First-principles data

Formula & System & Method & Remark & Result \\
\hline
amorphous In-Ga-Zn oxide (In:Ga:Zn = 3:2:1) & O atom (bonded to 2 In and 1 Ga; to 3 In and 1 Ga without the defect; 2.12 Å from the defect) at an O vacancy (charge +2; the missing O was bonded to 2 In, 1 Ga and 1 Zn; nearest metals In at 2.4 Å, In at 2.5 Å, Ga at 2.6 Å, Zn at 2.9 Å and Zn at 3.0 Å) & DFT (r2SCAN) & such values missed their lab check; a learned potential made the glass & C_Q(¹⁷O) 5.61 MHz; EFG asymmetry parameter η 0.33 \\
amorphous In-Zn mixed oxide with a molar In-to-Zn ratio of 2:1 & O atom (bonded to 2 In and 2 Zn; 3.58 Å from the defect) at an O vacancy (charge +2; the missing O was bonded to 4 In; nearest metals In at 2.4 Å, In at 2.4 Å, In at 2.7 Å, In at 2.9 Å and Zn at 3.6 Å) & HSE06 on r2SCAN geometries & such values missed their lab check; a learned potential made the glass & C_Q(¹⁷O) 2.02 MHz \\
amorphous Ga-Zn mixed oxide with a molar Ga-to-Zn ratio of 2:1 & O atom (bonded to 2 Ga and 1 Zn; 2.82 Å from the defect) at an O vacancy (charge +2; the missing O was bonded to 2 Ga and 1 Zn; nearest metals Ga at 2.3 Å, Ga at 2.5 Å, Ga at 2.6 Å, Zn at 3.1 Å and Ga at 3.4 Å) & LAK on r2SCAN geometries & such values missed their lab check; a learned potential made the glass & C_Q(¹⁷O) 5.92 MHz \\
amorphous mixed oxide of indium, gallium and zinc in the atomic proportions 1:1:4 & O atom (bonded to 2 In and 2 Zn; 3.09 Å from the defect) at interstitial H (charge -1; as H on metal; nearest metals Zn at 1.6 Å, Zn at 1.7 Å, In at 2.9 Å, In at 2.9 Å and Zn at 3.0 Å) & DFT (r2SCAN) & such values missed their lab check; a learned potential made the glass; usually not the lowest form at this charge & C_Q(¹⁷O) -2.49 MHz; EFG asymmetry parameter η 0.82 \\
amorphous Ga-Zn mixed oxide with a molar Ga-to-Zn ratio of 1:5 & O atom (bonded to 3 Zn at 1.88 to 1.90 Å), defect-free, quenched sample 5 & DFT (r2SCAN) & such values missed their lab check; a learned potential made the glass & C_Q(¹⁷O) 3.80 MHz; EFG asymmetry parameter η 0.57 \\
amorphous In-Ga mixed oxide with a molar In-to-Ga ratio of 1:2 & O atom (bonded to 3 Ga; 2.87 Å from the defect) at an O vacancy holding one H (charge +1; as H on metal; the missing O was bonded to 1 In and 3 Ga; nearest metals Ga at 1.9 Å, Ga at 1.9 Å, Ga at 2.2 Å, In at 2.3 Å and Ga at 3.4 Å) & LAK on r2SCAN geometries & such values missed their lab check; a learned potential made the glass & C_Q(¹⁷O) -4.65 MHz \\
amorphous In-Ga mixed oxide with a molar In-to-Ga ratio of 2:1 & O atom (bonded to 2 In and 1 Ga; 3.70 Å from the defect) at interstitial H (charge +1; as a hydroxyl; nearest metals Ga at 2.4 Å, In at 2.6 Å, Ga at 2.7 Å, In at 2.7 Å and Ga at 2.8 Å) & HSE06 on r2SCAN geometries & such values missed their lab check; a learned potential made the glass & C_Q(¹⁷O) 6.20 MHz \\
amorphous mixed oxide of indium, gallium and zinc in the atomic proportions 2:1:2 & O atom (bonded to 1 In and 3 Zn; 3.45 Å from the defect) at interstitial H (charge -1; as a hydroxyl; nearest metals Zn at 2.5 Å, In at 2.8 Å, In at 3.0 Å, In at 3.1 Å and Zn at 3.2 Å) & LAK on r2SCAN geometries & such values missed their lab check; a learned potential made the glass; metals trap two of the electrons, and in HSE06 such forms are almost never as stable as charge +1 & C_Q(¹⁷O) 2.76 MHz \\
amorphous mixed oxide of indium, gallium and zinc in the atomic proportions 4:1:1 & O atom (bonded to 4 In; 3.78 Å from the defect) at interstitial H (charge -1; as H on metal; nearest metals Zn at 1.7 Å, In at 1.9 Å, In at 3.1 Å, Zn at 3.2 Å and In at 3.2 Å) & HSE06 on r2SCAN geometries & such values missed their lab check; a learned potential made the glass; usually not the lowest form at this charge & C_Q(¹⁷O) -3.45 MHz \\
amorphous mixed oxide of indium, gallium and zinc in the atomic proportions 10:1:1 & O atom (bonded to 4 In; to 3 In without the defect; 3.78 Å from the defect) at interstitial H (charge +1; as a hydroxyl; nearest metals In at 2.6 Å, In at 2.6 Å, Zn at 2.7 Å, In at 2.8 Å and In at 3.3 Å) & LAK on r2SCAN geometries & such values missed their lab check; a learned potential made the glass & C_Q(¹⁷O) 2.15 MHz \\
amorphous In-Zn oxide (In:Zn = 1:2) & O atom (bonded to 2 In and 2 Zn at 1.95 to 2.51 Å), defect-free, quenched sample 6 & DFT (r2SCAN) & such values missed their lab check; a learned potential made the glass; the sign means little, as η is near 1 & C_Q(¹⁷O) 2.88 MHz; EFG asymmetry parameter η 0.92 \\
amorphous In-Ga-Zn oxide (In:Ga:Zn = 2:3:1) & O atom (bonded to 1 In and 2 Ga; to 1 In, 2 Ga and 1 Zn without the defect; 2.37 Å from the defect) at an O vacancy (charge +2; the missing O was bonded to 1 In and 2 Ga; nearest metals Ga at 2.0 Å, In at 2.0 Å, Ga at 3.0 Å, Ga at 3.1 Å and Ga at 3.5 Å) & HSE06 on r2SCAN geometries & such values missed their lab check; a learned potential made the glass; the sign means little, as η is near 1 & C_Q(¹⁷O) 5.20 MHz \\
amorphous In-Ga mixed oxide with a molar In-to-Ga ratio of 3:1 & O atom (bonded to 2 In and 1 Ga; to 3 In and 1 Ga without the defect; 3.02 Å from the defect) at an O vacancy holding one H (charge +1; as H on metal; the missing O was bonded to 4 In; nearest metals In at 1.9 Å, In at 2.3 Å, In at 2.6 Å, In at 2.8 Å and In at 3.3 Å) & LAK on r2SCAN geometries & such values missed their lab check; a learned potential made the glass & C_Q(¹⁷O) -4.02 MHz \\
amorphous Ga-Zn mixed oxide with a molar Ga-to-Zn ratio of 1:1 & O atom (bonded to 2 Ga and 1 Zn; 2.78 Å from the defect) at an O vacancy holding one H (charge +1; as H on metal; the missing O was bonded to 2 Ga and 1 Zn; nearest metals Zn at 1.9 Å, Ga at 2.0 Å, Ga at 3.1 Å, Zn at 3.3 Å and Zn at 3.5 Å) & HSE06 on r2SCAN geometries & such values missed their lab check; a learned potential made the glass & C_Q(¹⁷O) 5.94 MHz \\
amorphous mixed oxide of indium, gallium and zinc in the atomic proportions 1:3:6 & O atom (bonded to 2 Ga and 2 Zn at 1.87 to 2.05 Å), defect-free, quenched sample 7 & DFT (r2SCAN) & such values missed their lab check; a learned potential made the glass; the sign means little, as η is near 1 & C_Q(¹⁷O) 3.46 MHz; EFG asymmetry parameter η 0.97 \\
amorphous mixed oxide of indium, gallium and zinc in the atomic proportions 1:3:2 & O atom (bonded to 1 In and 2 Zn; 2.51 Å from the defect) at an O vacancy holding one H (charge -1; as H on metal; the missing O was bonded to 2 In, 1 Ga and 1 Zn; nearest metals Ga at 2.1 Å, In at 2.2 Å, Zn at 2.2 Å, In at 2.4 Å and Zn at 3.2 Å) & LAK on r2SCAN geometries & such values missed their lab check; a learned potential made the glass; it may ionize in a larger cell; metals trap two of the electrons, and in HSE06 such forms are almost never as stable as charge +1 & C_Q(¹⁷O) 3.83 MHz \\